First-principles data

According to r2SCAN, BaGe (space group No. 63) has a states at the Fermi level of 0.23 per eV per atom.